DFT results

Crystal & Space group & Case & Theory & Remark & Result & experiment \\
\hline
CrIr & P$\bar{6}$m2 & (11$\bar{2}$0) face, 4.0 Å thick layer & LDA & doubtful: it includes the strain energy of another functional's geometry & surface energy per unit area 4.2 J m⁻² & - \\
MnAu$_{14}$Ge & Amm2 & neutral $\mathrm{Mn_{i}}$ center, 32-atom supercell, referenced to the pure elements & LDA & doubtful: it includes the strain energy of another functional's geometry & E$_f$ 1.6 eV & - \\
RuSn$_2$ & I4/mcm & (100) face, 15.9 Å thick layer & vdW-DF-cx & doubtful: it includes the strain energy of another functional's geometry & surface energy per unit area 1.4 J m⁻² & - \\
Ba$_2$IrAgN & P4/mmm & $\mathrm{C_{N}}$ center, substitution level 1/6 & TM & - & density of states within about 0.4 eV of the Fermi energy 0.392 states/eV per atom & - \\
Zr2InC & R-3m & neutral In vacancy, 52-atom cell, from the pure elements & HSE & doubtful: it includes the strain energy of another functional's geometry & E$_f$ 2.5 eV & - \\
RbNa$_2$Cu$_3$P$_2$ & R$\bar{3}$m & neutral $\mathrm{P_{i}}$ center, 32-atom supercell, referenced to the pure elements & LDA & doubtful: it includes the strain energy of another functional's geometry & E$_f$ 1.5 eV & - \\
WMo$_2$S$_5$Te & Cm & free-standing 2D crystal, 1 monolayer & vdW-DF-cx & doubtful & VBM depth below vacuum 5.2 eV & - \\
CaIrB & C2/m & - & GGA-PBEsol & - & density of states within about 0.4 eV of the Fermi energy 0.291 states/eV per atom & - \\
Pd$_4$Pt$_4$SiGe$_3$ & I4mm & - & HSE & - & density of states within about 0.4 eV of the Fermi energy 0.150 states/eV per atom; alloy formation enthalpy from the P4/nmm parent compounds PdPtGe and PdPtSi 1.757 meV atom⁻¹ & - \\
TaW$_3$S$_4$Se$_4$ & Cm & $\mathrm{Cl_{Se}}$ center (site 4 of 4), substitution level 1/8 & SCAN+rVV10 & doubtful: it includes the strain energy of another functional's geometry & substitution energy -1.1 eV & - \\
Y$_2$Au & Pnma & - & GGA-PBEsol & - & density of states within about 0.4 eV of the Fermi energy 0.858 states/eV per atom & - \\
CrB-type SrGe & - & (001) face, 18.6 Å thick layer & GGA-PBEsol & - & work function Φ 2.9 eV & - \\
N$_2$S$_3$Cl$_2$ & P2$_1$ & free-standing 2D crystal, 3 layers thick & r2SCAN+D3(BJ) & doubtful & VBM depth below vacuum 5.8 eV & - \\
ZrNi$_3$Ge$_2$ & P6$_3$/mmc & $\mathrm{Hf_{Zr}}$ center, substitution level 1/6 & HSE & - & substitution energy 0.3 eV & - \\
2H-CrS$_2$ & P6$_3$/mmc & neutral $\mathrm{Va_{S}}$ center, Cr-rich limit, 24-atom supercell & PET-OMat-S (machine-learned potential) & doubtful: it includes the strain energy of another functional's geometry & E$_f$ 1.1 eV & - \\
PdN$_2$O$_6$ & - & neutral $\mathrm{Va_{O}}$ center (site 1 of 3) in a sheet, 36-atom supercell, referenced to the pure elements & SCAN & doubtful: it includes the strain energy of another functional's geometry & E$_f$ 0.7 eV & - \\
BaMnCoP$_2$ & - & (100)-cut slab, thickness of about 8 Å, with substitution of the outermost Mn by Ti & GGA-PBEsol & - & mean nearest-neighbor separation 2.395 Å; geometric thickness (center to center of the outermost atoms) 6.218 Å; nearest-neighbour separation between a substitutional atom and the host film 2.321 Å & - \\
ScBN$_2$ & P3m1 & (11$\bar{2}$0) face, 6.1 Å thick layer & r²SCAN & - & VBM depth below vacuum 2.8 eV & - \\
Cd$_4$S$_3$Se & P$\bar{4}$m2 & $\mathrm{Bi_{Cd}}$ center (next to 2 S and 2 Se), substitution level 1/16 & HSE & - & substitution energy 2.8 eV & - \\
Ag2HgBr4 & I-42m & (101) surface, 5.4 Å film & HSE & - & surface energy per unit area 0.1 J m⁻² & - \\
Cd$_4$HgSeTe$_4$ & Imm2 & (100) face, 9.1 Å thick layer & HSE & - & calculated band gap 2.0 eV & - \\
1T-TiS$_2$ & - & $\mathrm{Fe_{Ti}}$ center, x_Fe = 11.1% & r2SCAN+rVV10 & - & unit-cell parameter a 3.402 Å; c-axis length 5.718 Å; mean dopant-site bond length (CN = 6) 2.397 Å; per-atom volume change ΔV/V$_0$ -0.861 % & - \\
Ba3V2O8 & R-3m & - & rMS-RPBEl & - & calculated widest band gap in the vicinity of the Fermi level 4.193 eV; calculated E$_{gap}$ (HOMO-LUMO) 4.193 eV & optical gap 4.0 eV (rhombohedral, fundamental absorption boundary, optical absorption) \\
AgIn & P6/mmm & (10$\bar{1}$0) face, 18.1 Å thick layer & r²SCAN & - & density of states within about 0.2 eV of the Fermi energy 0.384 states/eV per atom & - \\